| Crystal | Space group | Case | Theory | Result |
|---|---|---|---|---|
| NbW | - | (111) film, about 7 Å thick, with Ta for the outermost Nb | HSE06 | computed band gap E<sub>g</sub> 0.00 eV |
| PdLaP | P6<sub>3</sub>/mmc | (11-20)-oriented surface, d<sub>slab</sub> = 8.5 Å | HSE06 | computed direct band gap 0.678 eV |